| crystal | system | method | remark | energy relative to the wurtzite phase [meV per formula unit] |
|---|---|---|---|---|
| rock salt-type AlN:Lu (41.7% of cations) | stress-free, one quasi-random Al28Lu20N48 cell | DFT (LDA) | the same calculation in r2SCAN+rVV10 missed its lab check | 119.2 |
| zinc-blende-type Al₀.₇₅Sc₀.₂₅N alloyed with Zr, with cation-site fractions of 12.5% Zr and 4.17% compensating vacancies | stress-free, one quasi-random Al28Sc12Zr6N48 cell | HSE06 on r²SCAN+rVV10 geometries | not checked against measurements | 161.3 |
| ZB Al₀.₇₅Sc₀.₂₅N containing 2.08% lutetium (cation basis) | stress-free, one quasi-random Al35Sc12LuN48 cell | HSE06 on r²SCAN+rVV10 geometries | not checked against measurements | 110.4 |
| rock salt-type ZnO:Mg (33.3% of cations) | stress-free, one quasi-random Zn32Mg16O48 cell | DFT (r2SCAN) | the same calculation in r2SCAN+rVV10 missed its lab check | 65.0 |
| layered hexagonal GaN doped with 25 cat% La, held flat | stress-free, one quasi-random Ga36La12N48 cell | r²SCAN+rVV10 | not checked against measurements | 377.4 |
| layered hexagonal GaN (constrained planar) with 50% of the cations replaced by Sc in complete columns along the c axis | stress-free, Ga24Sc24N48 cell | DFT-PBEsol | not checked against measurements | 69.1 |
| layered hexagonal AlN doped with 25 cat% In, held flat | stress-free, one quasi-random Al36In12N48 cell | r²SCAN+rVV10 | not checked against measurements | 331.4 |
| rocksalt AlN with O on 6.25% of the anion sites and compensating vacancies on 2.08% of the cation sites | stress-free, Al47N45O3 cell | DFT (LDA) | the same calculation in r2SCAN+rVV10 missed its lab check | 185.1 |
| rock salt-type GaN:Er (25% of cations) | stress-free, one quasi-random Ga36Er12N48 cell | DFT-PBEsol | the same calculation in r2SCAN+rVV10 missed its lab check | 494.4 |
| GaN, layered hexagonal, buckling suppressed by constraint, cation-site dopants Ca (25%) and Ti (25%) | stress-free, one quasi-random Ga24Ca12Ti12N48 cell | HSE06 on r²SCAN+rVV10 geometries | not checked against measurements | 207.5 |
| cubic (zinc blende) Al₀.₇₅Sc₀.₂₅N with 18.8 cation% substitutional Be and compensating N vacancies (6.25% of N sites) | stress-free, one quasi-random Al27Sc12Be9N45 cell | DFT-PBEsol | not checked against measurements | 74.1 |
| layered hexagonal phase of Al₀.₆₇Sc₀.₃₃N with hafnium on 12.5% of the cation sites and a compensating cation-vacancy concentration of 4.17% of those sites, constrained to stay flat | stress-free, one quasi-random Al24Sc16Hf6N48 cell | DFT (r2SCAN) | not checked against measurements | 44.9 |
| rock salt-type GaN:Sc (16.7% of cations) | stress-free, one quasi-random Ga40Sc8N48 cell | DFT (LDA) | the same calculation in r2SCAN+rVV10 missed its lab check | 585.2 |
| layered hexagonal Al₀.₆₇Sc₀.₃₃N doped with 2.08 cat% B, held flat | stress-free, one quasi-random Al31Sc16BN48 cell | DFT-PBEsol | not checked against measurements | 56.6 |
| rock salt-type AlN:B (16.7% of cations) | stress-free, one quasi-random Al40B8N48 cell | DFT-PBEsol | the same calculation in r2SCAN+rVV10 missed its lab check | 366.5 |
| layered hexagonal (held flat) Ga0.75Sc0.25N with La on 12.5% of the cation sites | stress-free, one quasi-random Ga30Sc12La6N48 cell | HSE06 on r²SCAN+rVV10 geometries | not checked against measurements | 235.5 |